Calculated properties

In-Ga-Zn oxide (amorphous, 1:2:1 metal atomic ratio), O vacancy (charge +1; the missing O was bonded to 2 In, 1 Ga and 1 Zn; nearest metals Zn at 2.1 Å, In at 2.2 Å, In at 2.3 Å, Ga at 2.5 Å and In at 3.3 Å); DFT-r2SCAN (remark: not checked against measurements; a learned potential made the glass; this form is never the stable one in HSE06); RMS field spread σ_B of the whole In, Ga and H EPR hyperfine pattern about its center of gravity 153.5 mT; rms width of the whole ESR spectrum from In, Ga and H hyperfine coupling with the dominant nucleus omitted 36.7 mT; spin delocalization (participation ratio, fraction of the ~170-atom cell) 0.076